Simulation summary

With MACE-MPA-0 (machine-learned potential), we obtain for TiNb5NiPt [Pmm2] (+1.5% biaxial strain in the (100) plane) a total energy per atom referenced to zero strain of 8.144 meV/atom and an average in-plane stress (σxx + σyy)/2 (tensile > 0) of 5.025 GPa.
With PET-MAD-S 1.6+D3(BJ) (machine-learned potential), we obtain for zirconium trisulphide [P2₁/m] (applied [001]–[010] shear of +4.5%) a total energy per atom referenced to zero strain of 2.745 meV/atom and a shearing stress (τ) of 0.916 GPa.
With PBEsol, we obtain for Ga₂In₂P₃Sb [Cm] (biaxially strained by -1.5% in the (010) plane) a total energy per atom referenced to zero strain of 4.488 meV/atom and an average in-plane stress (σxx + σyy)/2 (tensile > 0) of -1.911 GPa.
With r²SCAN, we obtain for In₃B₂As₅ [Imm2] (+3% equibiaxial strain in (100), other strain components zero) a total energy per atom referenced to zero strain of 23.00 meV/atom and an average in-plane stress (σxx + σyy)/2 (tensile > 0) of 5.376 GPa.
Calculations on wurtzite cadmium monosulfide [P6₃mc] (applied [0001]–[112̄0] shear of +4.5%) with MS-B86bl yield a total energy per atom referenced to zero strain of 2.449 meV/atom and a shearing stress (τ) of 0.667 GPa.
With MACE-MPA-0 (machine-learned potential), we obtain for Al₆Cu₂CoIr [P3m1] (applied [0001]–[11̄00] shear of +2.25%) a total energy per atom referenced to zero strain of 1.712 meV/atom and a shearing stress (τ) of 1.641 GPa.
With LDA, we obtain for ordered Rb₀.₅Li₁.₅S [C2/m] (biaxially strained by +0.75% in the (100) plane) a total energy per atom referenced to zero strain of 0.441 meV/atom and an average in-plane stress (σxx + σyy)/2 (tensile > 0) of 0.404 GPa.
Calculations on ordered Mg₀.₅Zn₀.₅O [C2/m] (biaxially strained by +3% in the (001) plane) with PET-MAD-S 1.6 (machine-learned potential) yield a total energy per atom referenced to zero strain of 17.63 meV/atom and an average in-plane stress (σxx + σyy)/2 (tensile > 0) of 9.414 GPa.
With PBEsol, we obtain for Cs3RbSn4Bi4 [Cm] (-3% uniaxial strain along [001]) a total energy per atom referenced to zero strain of 3.079 meV/atom and an applied uniaxial stress (σ > 0 for tension) of -0.765 GPa.
With optPBE-vdW, we obtain for Cu₂SrSe₄ [I4₁/a] (biaxially strained by +1.2% in the (001) plane) a total energy per atom referenced to zero strain of 1.137 meV/atom and an average in-plane stress (σxx + σyy)/2 (tensile > 0) of 0.618 GPa.
With PBEsol, we obtain for HfPbS₃ [R3̄] (applied [112̄0]–[0001] shear of +0.75%) a total energy per atom referenced to zero strain of 0.081 meV/atom and a shearing stress (τ) of 0.147 GPa.
With PBEsol, we obtain for Ge6SSe3Te2 [P3m1] (+1% biaxial strain in the (0001) plane) a total energy per atom referenced to zero strain of 1.388 meV/atom and an average in-plane stress (σxx + σyy)/2 (tensile > 0) of 1.082 GPa.
Calculations on Co₃U [R3̄m] (biaxially strained by +1.5% in the (0001) plane) with CHGNet 0.3.0 (machine-learned potential) yield a total energy per atom referenced to zero strain of 3.685 meV/atom and an average in-plane stress (σxx + σyy)/2 (tensile > 0) of 2.926 GPa.
With r²SCAN, we obtain for Y₂LaB₆ [R3̄m] (+3% equibiaxial strain in (0001), other strain components zero) (remark: doubtful) a total energy per atom referenced to zero strain of 13.56 meV/atom.
Calculations on Fe₂MnSi [Fm3̄m] (biaxially strained by +3% in the (001) plane) with MS-B86bl (remark: doubtful: the reference from which the result counts may be unsound) yield a total energy per atom referenced to zero strain of 0.531 meV/atom.
Calculations on Pb₃Ba [R3̄m] (uniaxial strain ε = +0.75% along [0001]) with r²SCAN (remark: doubtful) yield a total energy per atom referenced to zero strain of 0.318 meV/atom.
Calculations on Co₇Rh [P6̄m2] (+2.4% equibiaxial strain in (112̄0), other strain components zero) with PET-OMat-S (machine-learned potential) yield a total energy per atom referenced to zero strain of 16.05 meV/atom and an average in-plane stress (σxx + σyy)/2 (tensile > 0) of 9.185 GPa.
With PBEsol, we obtain for ordered Cs₀.₅Na₀.₅Br [P4/nmm] (+1.5% equibiaxial strain in (001), other strain components zero) a total energy per atom referenced to zero strain of 1.673 meV/atom and an average in-plane stress (σxx + σyy)/2 (tensile > 0) of 0.483 GPa.
With GAM, we obtain for Tl₄Cs₄Te₄SeS [P1̄] (biaxially strained by -0.75% in the (001) plane) a total energy per atom referenced to zero strain of 0.363 meV/atom and an average in-plane stress (σxx + σyy)/2 (tensile > 0) of -0.132 GPa.
Calculations on ordered Ge₀.₅Si₀.₅O₂ [I4₁md] (biaxially strained by +3% in the (001) plane) with PBEsol+D3(BJ) yield a total energy per atom referenced to zero strain of 19.14 meV/atom and an average in-plane stress (σxx + σyy)/2 (tensile > 0) of 11.38 GPa.
Calculations on Fe₆HfGe₆ [P6/mmm] (biaxially strained by -1.6% in the (101̄0) plane) with PBEsol (remark: doubtful) yield a total energy per atom referenced to zero strain of 8.029 meV/atom.
With PET-MAD-S 1.6 (machine-learned potential), we obtain for InCa₂ [Pnma] (biaxially strained by +2% in the (001) plane) a total energy per atom referenced to zero strain of 4.323 meV/atom and an average in-plane stress (σxx + σyy)/2 (tensile > 0) of 1.066 GPa.
With rev-vdW-DF2, we obtain for Sn₂Ge₂SeTe₃ [Pm] (uniaxial strain ε = +0.8% along [010]) a total energy per atom referenced to zero strain of 0.221 meV/atom and an applied uniaxial stress (σ > 0 for tension) of 0.320 GPa.
Calculations on L12 Cu₃Pd (uniaxial strain ε = +0.75% along [110]) with EAM (force field) yield a total energy per atom referenced to zero strain of 0.167 meV/atom and an applied uniaxial stress (σ > 0 for tension) of 0.540 GPa.
With PET-MAD-S 1.6 (machine-learned potential), we obtain for Sr₄Ba₂N₃H₃ [C2/m] (biaxially strained by +1.5% in the (010) plane) a total energy per atom referenced to zero strain of 2.134 meV/atom and an average in-plane stress (σxx + σyy)/2 (tensile > 0) of 1.079 GPa.
With r2SCAN+rVV10, we obtain for C₁₀H₁₄O₄Pt [P1̄] (+1% equibiaxial strain in (001), other strain components zero) a total energy per atom referenced to zero strain of 0.213 meV/atom and an average in-plane stress (σxx + σyy)/2 (tensile > 0) of 0.305 GPa.
Calculations on CrTi2HfN4 [Cmmm] (-0.5% uniaxial strain along [010]) with PET-OMat-S (machine-learned potential) yield a total energy per atom referenced to zero strain of 0.360 meV/atom and an applied uniaxial stress (σ > 0 for tension) of -2.304 GPa.
Calculations on theta-CuAl₂ [I4/mcm] (uniaxial strain ε = -2.25% along [100]) with PET-OMAD-S (machine-learned potential) yield a total energy per atom referenced to zero strain of 2.255 meV/atom and an applied uniaxial stress (σ > 0 for tension) of -2.183 GPa.
Calculations on Ga₇P₅Sb₂ [R3m] (biaxially strained by -1.5% in the (101̄0) plane) with SevenNet-l3i5 (machine-learned potential) yield a total energy per atom referenced to zero strain of 3.836 meV/atom and an average in-plane stress (σxx + σyy)/2 (tensile > 0) of -1.788 GPa.
With PET-OMAD-S (machine-learned potential), we obtain for MgZn5O6 [C222] (-0.8% biaxial strain in the (010) plane) a total energy per atom referenced to zero strain of 0.507 meV/atom and an average in-plane stress (σxx + σyy)/2 (tensile > 0) of -0.853 GPa.
Calculations on Bi2O3 [P31c] (-1.2% biaxial strain in the (0001) plane) with PBEsol yield a total energy per atom referenced to zero strain of 2.194 meV/atom and an average in-plane stress (σxx + σyy)/2 (tensile > 0) of -1.807 GPa.
Calculations on WMo2S2Se4 [Cm] (-3.6% biaxial strain in the (001) plane, other dimensions held) with r2SCAN+D3(BJ) yield a total energy per atom referenced to zero strain of 29.75 meV/atom and an average in-plane stress (σxx + σyy)/2 (tensile > 0) of -7.250 GPa.